Simulation summary

PrC3O6H3 (R3m), P substituting for O (3-fold site), 1 in 12 / HSEsol / calculated gap between the highest occupied and lowest unoccupied levels: 1.742 eV / total spin magnetic moment of the cell: 3 Bohr magnetons / largest local magnetic moment (spin contribution): 1.917 Bohr magnetons
RhHg2 (P4/mmm), neutral Hg-on-Rh antisite, 24-atom cell, Rh-rich / PBEsol / defect formation energy: 0.80 eV
GaCo₂Hf (#225) / r2SCAN+rVV10 / near-Fermi-level density of states (DOS, window half-width ≈ 0.4 eV): 0.419 states/eV per atom / electron spin polarization in an energy window around EF: 54.45 % / largest local magnetic moment (spin contribution): 0.743 Bohr magnetons
Mo₃Ta₅ (#123), (110) face, 6.8 Å slab / r2SCAN / near-Fermi-level density of states (DOS, window half-width ≈ 0.2 eV): 0.906 states/eV per atom
CuCo₂Ru (#123) / PBEsol / near-Fermi-level density of states (DOS, window half-width ≈ 0.4 eV): 1.216 states/eV per atom / electron spin polarization in an energy window around EF: -29.83 % / largest local magnetic moment (spin contribution): 1.691 Bohr magnetons
Ni₂SnSeS₂ (#12) / rev-vdW-DF2 / calculated electronic band gap: 0.00 eV
hexagonal BaTiO3 (P63/mmc), Bi substituting for Ti (site 1 of 2), 1 in 6 / BEEF-vdW / total spin magnetic moment of the cell: 0.961 Bohr magnetons / largest local magnetic moment (spin contribution): 0.167 Bohr magnetons
AgRh₂Si (#123), (110) face, 6.1 Å slab / PBEsol / surface energy: 1.82 J m⁻²
Sc₂SiGeO₇ (#74) / LAK (remark: doubtful: it includes the strain energy of another functional's geometry) / ΔE_mix vs. Fd3̄m Sc₂Si₂O₇ and Fd3̄m Sc₂Ge₂O₇: 1.944 meV/atom
Hg₃Cd₂STe₄ (#8) / Stillinger-Weber (force field) / minimum optical phonon frequency ω_min at the Γ point (imaginary modes negative): 37.76 cm⁻¹
AuCuBa₂O₄ (#123), neutral native Cu interstitial, 32 atoms per supercell / BEEF-vdW / near-Fermi-level density of states (DOS, window half-width ≈ 0.4 eV): 0.463 states/eV per atom / largest local magnetic moment (spin contribution): 0.000 Bohr magnetons
BiSnIn₃ (#11) / PBEsol (remark: doubtful) / near-Fermi-level density of states (DOS, window half-width ≈ 0.2 eV): 0.336 states/eV per atom
Al₂Mn₃B₂ (#65), (100) face, 7.1 Å slab / r2SCAN / E_vac − EF: 4.18 eV
Cs2HfF4Cl2 (C2/m), neutral Cl vacancy, 36-atom cell / TM (remark: doubtful: differences from other cells or methods may come from unequal k-meshes, smearings or other settings) / largest local magnetic moment (spin contribution): 0.296 Bohr magnetons
Cu₄PtMg (#216), neutral Cu vacancy defect, 24-atom supercell, referenced to the pure elements / BEEF-vdW / defect formation energy: 0.66 eV
HfTi6SiC4 (P-6m2), neutral C vacancy (site 2 of 2), 48-atom cell / r2SCAN / near-Fermi-level density of states (DOS, window half-width ≈ 0.4 eV): 0.472 states/eV per atom